Computed values

crystal & space group & case & functional & remark & result \\
\hline
β-silicon nitride & - & defect pair of a H interstitial and B on the Si site, M$_{tot}$ = 0 μ_B at q = 0, M$_{tot}$ = 1 μ_B at q = -1, metastable state at q = -1 & HSE & it has rearranged away from the named sites; one charge is never the lowest (negative U) & offset ΔQ of the potential energy curve minima for charge states 0 and -1 1.87 amu^½ Å; max. atomic displacement, 0/-1 0.97 Å \\
4H-silicon carbide & P6$_{3}$mc & Rh on the Si site, at the h site of Si, total magnetic moment 2 μ_B for q = -1 and 3 μ_B for q = -2 & HSE & - & offset ΔQ of the potential energy curve minima for charge states -1 and -2 0.65 amu^½ Å; max. atomic displacement, -1/-2 0.08 Å \\